Calculated properties

IrRhPd in P-3m1, (10-10) surface, 9.4 Å film by DFT-HSE06 (remark: doubtful: it includes the strain energy of another functional's geometry) -> surface energy per unit area 2.32 J/m2
PtCu2Al in I-4m2, (100) surface, 3.7 Å film by r2SCAN+SOC (remark: doubtful: it includes the strain energy of another functional's geometry) -> surface energy per unit area 1.78 J/m2
Ga$_{2}$AlN$_{2}$P in Imm2, No. 44, (100) surface plane, 10.2 Å thick by DFT (LDA) (remark: doubtful: it includes the strain energy of another functional's geometry) -> surface energy per unit area 1.11 J/m2
NbFe$_{2}$In in Fm$\bar{3}$m, No. 225, (110) surface plane, 8.6 Å thick by DFT (LDA) (remark: doubtful: it includes the strain energy of another functional's geometry) -> surface energy per unit area 2.67 J/m2
ordered Cd$_{0.75}$Hg$_{0.25}$Te in P3m1, No. 156, (11$\bar{2}$0) surface plane, 6.9 Å thick by DFT-PBEsol -> surface energy per unit area 0.23 J/m2
AgCu$_{5}$Zn$_{4}$ in P4/mmm, No. 123, (101) surface plane, 8.6 Å thick by DFT-r2SCAN -> surface energy per unit area 1.55 J/m2
MgNi$_{5}$ in Cmmm, No. 65, (100) surface plane, 10.7 Å thick by PET-OMat-S (machine-learned potential) -> surface energy per unit area 1.98 J/m2
VNi$_{2}$Al$_{3}$ in P4/mmm, No. 123, (110) surface plane, 7.8 Å thick by rMS-RPBEl (remark: doubtful: it includes the strain energy of another functional's geometry) -> surface energy per unit area 1.89 J/m2
Nb6CN2 in P-31m, (10-10) surface, 9.2 Å film by r2SCAN+SOC (remark: doubtful: it includes the strain energy of another functional's geometry) -> surface energy per unit area 2.78 J/m2
ScPd$_{2}$AgGa$_{2}$ in P$\bar{3}$m1, No. 164, (10$\bar{1}$0) surface plane, 7.6 Å thick by DFT-PBEsol -> surface energy per unit area 1.54 J/m2
Pt$_{4}$Cu$_{3}$Sn in I4/mmm, No. 139, (100) surface plane, 8.0 Å thick by DFT-PBEsol -> surface energy per unit area 1.88 J/m2
Ti$_{2}$Au$_{2}$C in R$\bar{3}$m, No. 166, (10$\bar{1}$1) surface plane, 7.9 Å thick by r2SCAN+SOC (remark: doubtful: it includes the strain energy of another functional's geometry) -> surface energy per unit area 1.69 J/m2
LaPtAuSi$_{2}$ in P4/nmm, No. 129, (100) surface plane, 8.6 Å thick by r2SCAN+SOC (remark: doubtful: it includes the strain energy of another functional's geometry) -> surface energy per unit area 1.37 J/m2
CaAs$_{2}$ in P2$_{1}$/m, No. 11, (010) surface plane, 9.4 Å thick by DFT-PBEsol -> surface energy per unit area 0.79 J/m2
Nb6Ru7 in R-3m, (10-11) surface, 8.7 Å film by DFT-HSE06 (remark: doubtful: it includes the strain energy of another functional's geometry) -> surface energy per unit area 2.48 J/m2
CuP4 in P21/c, (010) surface, 4.8 Å film by DFT-PBEsol -> surface energy per unit area 0.87 J/m2
InAl$_{4}$As$_{4}$Sb in R3m, No. 160, (11$\bar{2}$0) surface plane, 8.3 Å thick by HISS (remark: doubtful: it includes the strain energy of another functional's geometry) -> surface energy per unit area 0.72 J/m2
NiAu$_{6}$Cu$_{5}$ in Immm, No. 71, (001) surface plane, 17.9 Å thick by EAM (force field) -> surface energy per unit area 1.30 J/m2
Pd$_{8}$AuSn$_{2}$ in Immm, No. 71, (001) surface plane, 6.0 Å thick by rev-vdW-DF2 (remark: doubtful: it includes the strain energy of another functional's geometry) -> surface energy per unit area 1.52 J/m2
TaNb5Ru6 in Immm, (001) surface, 12.6 Å film by MACE-MPA-0 (machine-learned potential) -> surface energy per unit area 2.24 J/m2
Ti$_{5}$TaRu$_{6}$ in Immm, No. 71, (001) surface plane, 6.5 Å thick by DFT-r2SCAN -> surface energy per unit area 2.73 J/m2
Ca2V2O7 in C2/m, (110) surface, 11.2 Å film by DFT-PBEsol -> surface energy per unit area 0.54 J/m2
cotunnite HfO2 in Pnma, (010) surface, 8.2 Å film by DFT-r2SCAN -> surface energy per unit area 1.52 J/m2
full-Heusler Sr$_{2}$AuBi, (110) surface plane, 13.9 Å thick by DFT-PBEsol -> surface energy per unit area 0.55 J/m2